At the PBEsol level, Mg4W3TeO16 (C2) shows a volume of 11 Å3/atom.

According to PET-MAD-S 1.6 (machine-learned potential), NbPd (P4/mmm) has a volume of 16 Å3/atom.